Simulation summary

With DFT (PBEsol), we obtain for rhombohedral Sn3Si4Ge7 (R3m) (R3m atomic arrangement with 14% mixed pairs) an energy relative to the R3m order with 29% unlike pairs of -0.469 meV/atom. With SevenNet-l3i5 (machine-learned potential), we obtain for Ge5SSe3Te (R3m) (R3m order with 14% unlike pairs) an energy relative to the R3m order with 29% unlike pairs of -0.159 meV/atom.